r²SCAN gives the orthorhombic CoGe (011) surface [Pnma, #62] (remark: on (011), with the saddle 0.32 eV below the gas) a barrier to splitting gaseous H2 in r2SCAN of 0 eV.
r²SCAN gives the monoclinic Zr5Pd5Cu2Au8 (010) surface [P2/c, #13] (remark: on (010), with the saddle 0.05 eV below the gas) a barrier to splitting gaseous H2 in r2SCAN of 0 eV.
r²SCAN predicts that the trigonal GaRh12Sb11Se12 (10-11) surface [P3, #143] (remark: on the GaSb2Se3 side of (10−11), with the saddle 0.73 eV below the gas) has a barrier to splitting gaseous H2 in r2SCAN of 0 eV.
r²SCAN predicts that the orthorhombic Ti2Cd2B3 (010) surface [Cmcm, #63] (remark: on (010), next to Cd) has a barrier to splitting gaseous H2 in r2SCAN of 1.24 eV, an energy of H2's fragments side by side in r2SCAN of 0.77 eV and a transition-state energy for splitting H2 in r2SCAN of 1.24 eV.
r²SCAN predicts that the monoclinic Nb3Si5As (001) surface [C2, #5] (remark: on the NbSi2 side of (001), with the saddle 0.23 eV below the gas) has a barrier to splitting gaseous H2 in r2SCAN of 0 eV.
r²SCAN predicts that the orthorhombic MgCoGa2 (011) surface [Pnma, #62] (remark: on (011), nearest to Co and Mg) has a barrier to splitting gaseous H2 in r2SCAN of 0.39 eV, a barrier to splitting adsorbed H2 in r2SCAN of 0.45 eV and a transition-state energy for splitting H2 in r2SCAN of 0.39 eV.
r²SCAN gives the orthorhombic Rh2SnTe (101) surface [Pmn21, #31] (remark: on the Te side of (101), nearest to Rh) a barrier to splitting gaseous H2 in r2SCAN of 0.05 eV and a transition-state energy for splitting H2 in r2SCAN of 0.05 eV.
r²SCAN gives the tetragonal Mg4Ga2N (001) surface [I41/amd, #141] (remark: on the Mg2N side of (001), nearest to Mg and N) a barrier to splitting gaseous H2 in r2SCAN of 0.62 eV and a transition-state energy for splitting H2 in r2SCAN of 0.62 eV.
r²SCAN predicts that the trigonal Ti9Cd2Tl2Al2C5 (0001) surface [P3m1, #156] (remark: on the first side of (0001), next to Tl) has a barrier to splitting gaseous H2 in r2SCAN of 1.58 eV, a transition-state energy for splitting H2 in r2SCAN of 1.58 eV and an energy of H2's fragments side by side in r2SCAN of 0.92 eV.
r²SCAN predicts that the triclinic Nd6Mg3O2N2Se6F2 (1-22) surface [P-1, #2] (remark: on (1−22), next to N and Nd) has a barrier to splitting gaseous H2 in r2SCAN of 0.24 eV, a barrier to splitting adsorbed H2 in r2SCAN of 0.39 eV, a transition-state energy for splitting H2 in r2SCAN of 0.24 eV and an energy of H2's fragments side by side in r2SCAN of -0.24 eV.
r²SCAN gives the tetragonal CaPdAs (112) surface [I41md, #109] (remark: on the Pd side of (112), with the saddle 0.13 eV below the gas) a barrier to splitting gaseous H2 in r2SCAN of 0 eV.
r²SCAN gives the rhombohedral La6WO12 (21-31) surface [R-3, #148] (remark: on (21−31), nearest to O) a barrier to splitting gaseous H2 in r2SCAN of 0.46 eV, a barrier to splitting adsorbed H2 in r2SCAN of 0.56 eV and a transition-state energy for splitting H2 in r2SCAN of 0.46 eV.
r²SCAN predicts that the rhombohedral Zr3Tl2C2 (0001) surface [R-3m, #166] (remark: on (0001), next to Tl) has a barrier to splitting gaseous H2 in r2SCAN of 1.2 eV, a transition-state energy for splitting H2 in r2SCAN of 1.20 eV and an energy of H2's fragments side by side in r2SCAN of 0.49 eV.
r²SCAN predicts that the tetragonal Ba2O (101) surface [P4/nmm, #129] (remark: on (101), next to Ba) has a barrier to splitting gaseous H2 in r2SCAN of 0.08 eV, an energy of H2's fragments side by side in r2SCAN of -1.33 eV and a transition-state energy for splitting H2 in r2SCAN of 0.08 eV.
r²SCAN gives the (110) surface of HfTaN3 [Pnma] (remark: on (110), next to Hf and N) a barrier to splitting gaseous H2 in r2SCAN of 0.8 eV, a barrier to splitting adsorbed H2 in r2SCAN of 0.89 eV and a transition-state energy for splitting H2 in r2SCAN of 0.80 eV.
r²SCAN gives the (0001) surface of 2H-NbS2 [P63/mmc] (remark: on (0001), next to Nb) a barrier to splitting gaseous H2 in r2SCAN of 1.63 eV and a transition-state energy for splitting H2 in r2SCAN of 1.63 eV.
r²SCAN predicts that the trigonal Ti4V2O9 (01-12) surface [P-3c1, #165] (remark: on (01−12), next to O and V) has a barrier to splitting gaseous H2 in r2SCAN of 0.43 eV, a barrier to splitting adsorbed H2 in r2SCAN of 0.76 eV, a transition-state energy for splitting H2 in r2SCAN of 0.43 eV and an energy of H2's fragments side by side in r2SCAN of 0.32 eV.
r²SCAN gives the (110) surface of PdTiCl6 [Fdd2] (remark: on (110), nearest to Pd) a barrier to splitting gaseous H2 in r2SCAN of 0.51 eV.
r²SCAN predicts that the rhombohedral Hg4Hf5N4 (0001) surface [R-3m, #166] (remark: on (0001), next to Hg) has a barrier to splitting gaseous H2 in r2SCAN of 1.85 eV, an energy of H2's fragments side by side in r2SCAN of 1.43 eV and a transition-state energy for splitting H2 in r2SCAN of 1.85 eV.
r²SCAN predicts that the tetragonal Rh4Pd4Zn6Te (001) surface [P4mm, #99] (remark: on the Pd side of (001), with the saddle 0.30 eV below the gas) has a barrier to splitting gaseous H2 in r2SCAN of 0 eV.
r²SCAN gives the rhombohedral Hf4Pb2C3 (0001) surface [R-3m, #166] (remark: on (0001), next to Pb) a barrier to splitting gaseous H2 in r2SCAN of 1.62 eV, a transition-state energy for splitting H2 in r2SCAN of 1.62 eV and an energy of H2's fragments side by side in r2SCAN of 1.15 eV.
r²SCAN predicts that the tetragonal Pt12Si5P (001) surface [P4/mmm, #123] (remark: on (001), next to Pt) has a barrier to splitting gaseous H2 in r2SCAN of 0.54 eV, a transition-state energy for splitting H2 in r2SCAN of 0.54 eV and an energy of H2's fragments side by side in r2SCAN of -0.12 eV.
r²SCAN predicts that the orthorhombic MgNiAs (210) surface [Pnma, #62] (remark: on (210), nearest to Ni) has a barrier to splitting gaseous H2 in r2SCAN of 0.12 eV.
the study of a molecule's splitting in DFT (r2SCAN, on a path from the gas that only a learned potential relaxed) predicts that the monoclinic Sr5LaV2O7N3 (101) surface [P21, #4] (remark: on (101)) has a barrier to splitting gaseous H2 in r2SCAN of 0 eV.